Computed values

Ti3Ag2 (space group I4/mmm) by PET-OMat-S (machine-learned potential) -> heat of formation -0.02 eV per atom
Co6Al (space group R-3) by r²SCAN -> a 10.51 Å, c 2.477 Å, calculated density 7.997 g/cm³, ⟨dNN⟩ 2.424 Å, min. Co–1NN distance 2.416 Å, maximum first-shell bond length around cobalt 2.893 Å